formula & space group & system & theory & density of states within about 0.2 eV of the Fermi energy [states/eV per atom] & avg. Fermi velocity vF [10⁵ m/s] & strain energy per atom [meV per atom] & average in-plane stress (tensile positive) [GPa] \\
\hline
intermetallic VW3 & Cmmm & (010) biaxial strain, ε∥ = +2.4%, ε⊥ = 0 & AM05 & 0.509 & 5.613 & 33.93 & 14.16 \\